Computed values

According to r2SCAN+rVV10, AgNi₂VS₄ in P4̄2m (+2.4% [110] uniaxial strain, lateral dimensions fixed) has a density of states within about 0.2 eV of the Fermi energy of 0.507 states/eV per atom, a spin polarization P close to the Fermi level of -96.84 %, a maximum atom-resolved spin moment of 0.756 μB, an energy relative to the unstrained structure of 2.059 meV atom⁻¹ and a uniaxial stress σ (positive in tension) of 1.453 GPa.

At the optPBE-vdW level, W4S6TeSe in Cm shows a hole effective mass (harmonic mean over directions) of 0.906 mₑ and an enthalpy of mixing ΔH_mix from the Pm end members W₂S₃Se and W₂S₃Te of 0.174 meV atom⁻¹.

At the M06 level, GaAl2As2Bi in I-4m2 (on the lattice of GaAl2As2Sb) shows a computed lowest direct bandgap of 1.596 eV.

According to PET-MAD-S 1.6 (machine-learned potential), Rb₂I₂BrCl₃ in R3m has an atomic volume of 34.9 Å3/atom.

At the LDA+SOC level, ZrSn₂S₅Se in P3m1 ((0001) biaxial strain, ε = -0.8%) shows a computed energy gap of 0.33 eV.

At the HSE06+D3(BJ) level, TaSnSSe3 in P3m1 shows a computed energy gap of 0.00 eV.

At the HSE06 level, SiSn in I213 shows a computed energy gap of 0.00 eV.

At the r2SCAN level, B₂PSb in R3m (-1% uniaxial deformation along [112̄0]) shows an energy relative to the unstrained structure of 1.276 meV atom⁻¹ and a uniaxial stress σ (positive in tension) of -2.784 GPa.

According to PBEsol, Sr3CdIn2 in P4/mmm has a min. optical phonon freq. at Γ (imag. as negative) of 57.85 cm-1.

According to SOGGA, In₅GaAs₂Sb₄ in C2 has an E_f of -0.06 eV atom⁻¹.

According to LDA, Sc2AlF9 in P-3m1 (-2.4% biaxial strain in the (0001) plane, other dimensions held) has an energy relative to the unstrained structure of 13.43 meV atom⁻¹ and a direction-averaged in-plane stress σ_ip (positive for tension) of -6.590 GPa.

At the r2SCAN+D3(BJ)-ATM level, AlNbO₄ in Pnc2 shows a computed lowest direct bandgap of 3.762 eV.